According to a mean-field microkinetic model on RPBE//rev-vdW-DF2 (worse than guessing on published processes), Pt thermal ALD on the Pt(111) surface with Pt(acac)2 as the precursor and Al(CH₃)₃ as the co-reactant (doses: 10 Pa for 2 s then 100 Pa for 10 s, with 5 s purges, acac: acetylacetonate) (remark: this model missed its lab check; the model has no sink for the precursor's carbon, so any that stays limits growth; saturation is unsure, as dense layers rebuild the surface; no growth of Pt, with solid C favoured; that may be false, as this functional puts deposition too far uphill) has a net Pt gain per ALD cycle at a substrate temperature of 100 °C of 0.00 atoms/nm² and a net Pt gain per ALD cycle at a substrate temperature of 200 °C of 0.00 atoms/nm².